Computed values

formula & space group & theory & result \\
\hline
MoRh6Pt & P4/mmm & DFT (r2SCAN) & plasma energy ħω_p 6.04 eV; root-mean-square Fermi velocity 4.39 ×10⁵ m/s; figure of merit ρ$_{0λ}$ 6.46 ×10⁻¹⁶ Ω m²; smallest intraband plasma frequency 5.46 eV; max. plasma freq. 6.31 eV; resistivity × MFP along the best axis 5.96 ×10⁻¹⁶ Ω m² \\
Y$_6$In$_2$Al & P$\bar{6}$2m & DFT (r2SCAN) & plasma energy ħω_p 2.87 eV; root-mean-square Fermi velocity 3.77 ×10⁵ m/s; figure of merit ρ$_{0λ}$ 24.3 ×10⁻¹⁶ Ω m²; smallest intraband plasma frequency 1.02 eV; max. plasma freq. 4.77 eV; resistivity × MFP along the best axis 9.26 ×10⁻¹⁶ Ω m² \\
CaNi$_2$Zn$_9$ & P6/mmm & DFT (r2SCAN) & plasma energy ħω_p 5.00 eV; root-mean-square Fermi velocity 5.91 ×10⁵ m/s; figure of merit ρ$_{0λ}$ 12.9 ×10⁻¹⁶ Ω m²; smallest intraband plasma frequency 4.87 eV; max. plasma freq. 5.24 eV; resistivity × MFP along the best axis 9.97 ×10⁻¹⁶ Ω m² \\
Nb$_2$Cr$_3$Si & P6$_3$/mmc & DFT (r2SCAN) & plasma energy ħω_p 2.68 eV; root-mean-square Fermi velocity 3.12 ×10⁵ m/s; figure of merit ρ$_{0λ}$ 22.3 ×10⁻¹⁶ Ω m²; smallest intraband plasma frequency 2.63 eV; max. plasma freq. 2.79 eV; resistivity × MFP along the best axis 20.0 ×10⁻¹⁶ Ω m² \\
MgHf$_5$Co$_6$ & Immm & DFT (r2SCAN) & plasma energy ħω_p 3.22 eV; root-mean-square Fermi velocity 4.51 ×10⁵ m/s; figure of merit ρ$_{0λ}$ 22.7 ×10⁻¹⁶ Ω m²; smallest intraband plasma frequency 2.80 eV; max. plasma freq. 3.47 eV; resistivity × MFP along the best axis 19.8 ×10⁻¹⁶ Ω m² \\
Fe$_3$Ir$_4$Al$_8$ & Pm$\bar{3}$m & DFT (r2SCAN) & plasma energy ħω_p 2.82 eV; root-mean-square Fermi velocity 3.53 ×10⁵ m/s; figure of merit ρ$_{0λ}$ 22.7 ×10⁻¹⁶ Ω m² \\
YCu$_3$Ga$_4$ & P4/mmm & DFT (r2SCAN) & plasma energy ħω_p 6.59 eV; root-mean-square Fermi velocity 8.54 ×10⁵ m/s; figure of merit ρ$_{0λ}$ 10.2 ×10⁻¹⁶ Ω m²; smallest intraband plasma frequency 4.63 eV; max. plasma freq. 7.38 eV; resistivity × MFP along the best axis 8.14 ×10⁻¹⁶ Ω m² \\
VCrGeC & P-3m1 & DFT (r2SCAN) & plasma energy ħω_p 3.15 eV; root-mean-square Fermi velocity 3.07 ×10⁵ m/s; figure of merit ρ$_{0λ}$ 17.7 ×10⁻¹⁶ Ω m²; smallest intraband plasma frequency 1.87 eV; max. plasma freq. 3.63 eV; resistivity × MFP along the best axis 13.2 ×10⁻¹⁶ Ω m² \\
BaLaGa & P4/nmm & r²SCAN+rVV10 & plasma energy ħω_p 3.24 eV; root-mean-square Fermi velocity 4.27 ×10⁵ m/s; figure of merit ρ$_{0λ}$ 20.8 ×10⁻¹⁶ Ω m²; smallest intraband plasma frequency 0.89 eV; max. plasma freq. 3.92 eV; resistivity × MFP along the best axis 14.3 ×10⁻¹⁶ Ω m² \\
La10Sn3Ge3 & P-62m & DFT (r2SCAN) & plasma energy ħω_p 1.55 eV; root-mean-square Fermi velocity 2.10 ×10⁵ m/s; figure of merit ρ$_{0λ}$ 48.0 ×10⁻¹⁶ Ω m²; smallest intraband plasma frequency 1.54 eV; max. plasma freq. 1.57 eV; resistivity × MFP along the best axis 44.1 ×10⁻¹⁶ Ω m² \\
Ca2MgPtO6 & C2/m & DFT (r2SCAN) & plasma energy ħω_p 1.76 eV; root-mean-square Fermi velocity 2.02 ×10⁵ m/s; figure of merit ρ$_{0λ}$ 34.4 ×10⁻¹⁶ Ω m²; smallest intraband plasma frequency 1.58 eV; max. plasma freq. 1.91 eV; resistivity × MFP along the best axis 30.8 ×10⁻¹⁶ Ω m² \\
Ti$_6$MnGa$_2$ & P$\bar{6}$2m & DFT (r2SCAN) & plasma energy ħω_p 1.46 eV; root-mean-square Fermi velocity 1.16 ×10⁵ m/s; figure of merit ρ$_{0λ}$ 29.0 ×10⁻¹⁶ Ω m²; smallest intraband plasma frequency 1.25 eV; max. plasma freq. 1.81 eV; resistivity × MFP along the best axis 21.2 ×10⁻¹⁶ Ω m² \\
Fe3Au2 & I4/mmm & DFT (r2SCAN) & plasma energy ħω_p 6.61 eV; root-mean-square Fermi velocity 7.33 ×10⁵ m/s; figure of merit ρ$_{0λ}$ 10.2 ×10⁻¹⁶ Ω m²; smallest intraband plasma frequency 6.16 eV; max. plasma freq. 6.82 eV; resistivity × MFP along the best axis 8.90 ×10⁻¹⁶ Ω m² \\
Zr2NbAl & P4/mmm & DFT (r2SCAN) & plasma energy ħω_p 4.56 eV; root-mean-square Fermi velocity 3.80 ×10⁵ m/s; figure of merit ρ$_{0λ}$ 9.60 ×10⁻¹⁶ Ω m²; smallest intraband plasma frequency 2.88 eV; max. plasma freq. 5.20 eV; resistivity × MFP along the best axis 7.48 ×10⁻¹⁶ Ω m² \\
YbGa$_4$ & I4/mmm & DFT (r2SCAN) & plasma energy ħω_p 4.32 eV; root-mean-square Fermi velocity 7.49 ×10⁵ m/s; figure of merit ρ$_{0λ}$ 21.0 ×10⁻¹⁶ Ω m²; smallest intraband plasma frequency 2.59 eV; max. plasma freq. 4.97 eV; resistivity × MFP along the best axis 16.4 ×10⁻¹⁶ Ω m² \\
Ce$_2$CoRu$_3$ & R$\bar{3}$m & DFT (r2SCAN) & plasma energy ħω_p 3.11 eV; root-mean-square Fermi velocity 2.42 ×10⁵ m/s; figure of merit ρ$_{0λ}$ 14.4 ×10⁻¹⁶ Ω m²; smallest intraband plasma frequency 3.06 eV; max. plasma freq. 3.20 eV; resistivity × MFP along the best axis 12.6 ×10⁻¹⁶ Ω m² \\
Cs$_2$AlU$_3$O$_{12}$ & R$\bar{3}$m & DFT (r2SCAN) & plasma energy ħω_p 1.22 eV; root-mean-square Fermi velocity 1.54 ×10⁵ m/s; figure of merit ρ$_{0λ}$ 57.2 ×10⁻¹⁶ Ω m²; smallest intraband plasma frequency 0.94 eV; max. plasma freq. 1.64 eV; resistivity × MFP along the best axis 35.7 ×10⁻¹⁶ Ω m² \\
HfRhCuIn & F$\bar{4}$3m & DFT (r2SCAN) & plasma energy ħω_p 4.49 eV; root-mean-square Fermi velocity 4.84 ×10⁵ m/s; figure of merit ρ$_{0λ}$ 12.0 ×10⁻¹⁶ Ω m² \\
SrRh$_2$Sn$_2$ & P4/nmm & DFT (r2SCAN) & plasma energy ħω_p 3.64 eV; root-mean-square Fermi velocity 4.85 ×10⁵ m/s; figure of merit ρ$_{0λ}$ 19.0 ×10⁻¹⁶ Ω m²; smallest intraband plasma frequency 2.35 eV; max. plasma freq. 4.14 eV; resistivity × MFP along the best axis 14.6 ×10⁻¹⁶ Ω m² \\
Nb3V2Mo3 & Immm & DFT (r2SCAN) & plasma energy ħω_p 5.97 eV; root-mean-square Fermi velocity 5.26 ×10⁵ m/s; figure of merit ρ$_{0λ}$ 7.85 ×10⁻¹⁶ Ω m²; smallest intraband plasma frequency 4.37 eV; max. plasma freq. 7.16 eV; resistivity × MFP along the best axis 5.61 ×10⁻¹⁶ Ω m² \\
ZrTa5Nb6 & Immm & DFT (r2SCAN) & plasma energy ħω_p 6.53 eV; root-mean-square Fermi velocity 4.55 ×10⁵ m/s; figure of merit ρ$_{0λ}$ 5.62 ×10⁻¹⁶ Ω m²; smallest intraband plasma frequency 5.66 eV; max. plasma freq. 7.33 eV; resistivity × MFP along the best axis 4.47 ×10⁻¹⁶ Ω m² \\
AlAm$_3$S$_6$ & Cmc2$_1$ & DFT (r2SCAN) & plasma energy ħω_p 0.43 eV; root-mean-square Fermi velocity 0.79 ×10⁵ m/s; figure of merit ρ$_{0λ}$ 262 ×10⁻¹⁶ Ω m²; smallest intraband plasma frequency 0.32 eV; max. plasma freq. 0.59 eV; resistivity × MFP along the best axis 171 ×10⁻¹⁶ Ω m² \\
ScHf$_2$Pd$_3$ & Imma & DFT (r2SCAN) & plasma energy ħω_p 3.94 eV; root-mean-square Fermi velocity 3.72 ×10⁵ m/s; figure of merit ρ$_{0λ}$ 12.8 ×10⁻¹⁶ Ω m²; smallest intraband plasma frequency 3.44 eV; max. plasma freq. 4.49 eV; resistivity × MFP along the best axis 9.83 ×10⁻¹⁶ Ω m² \\
SrCu$_5$Ga$_7$ & Imm2 & DFT (r2SCAN) & plasma energy ħω_p 5.25 eV; root-mean-square Fermi velocity 7.80 ×10⁵ m/s; figure of merit ρ$_{0λ}$ 14.9 ×10⁻¹⁶ Ω m²; smallest intraband plasma frequency 5.08 eV; max. plasma freq. 5.45 eV; resistivity × MFP along the best axis 13.7 ×10⁻¹⁶ Ω m² \\